We ran DFT (r2SCAN) on Ca8PdCu2 in Cm and found that its EFG Vzz (Pd) is 1.74 ×10²¹ V/m², its EFG asymmetry parameter η at the Pd site is 0.43, its size of the Pd NMR quadrupolar coupling CQ is 27.8 MHz, its max. NQR freq. (Pd) is 8.06 MHz, its EFG Vzz (Cu) is -3.36 ×10²¹ V/m² and its EFG asymmetry parameter η at the Cu site is 0.61.
We ran DFT (r2SCAN) on CeMgNi₂As₂ in P-3m1, #164 and found that its EFG Vzz (Mg) is 0.50 ×10²¹ V/m², its EFG asymmetry parameter η at the Mg site is 0.00, its size of the Mg NMR quadrupolar coupling CQ is 2.39 MHz, its max. NQR freq. (Mg) is 0.716 MHz, its EFG Vzz (Ni) is 3.37 ×10²¹ V/m² and its EFG asymmetry parameter η at the Ni site is 0.01.